DFT results

When the silicon-carbon pair (Si_B–C_B) in hexagonal BN (at the measured lattice, charge +1, spin 1/2, about C1 symmetry, nucleus: B with 3 N at 1.43 to 1.46 Å, 2.64 Å from the atom with the most spin) is calculated with DD-PBE0 on HSE06 geometries, the isotropic ¹¹B hyperfine coupling constant is -1.77 MHz, the ¹¹B anisotropic hyperfine constant b (A∥ = a + 2b) is -0.67 MHz, the ¹¹B nuclear quadrupole coupling eQV_zz/h is 3.69 MHz and the atomic spin population (Voronoi partitioning) is 0.006 electrons.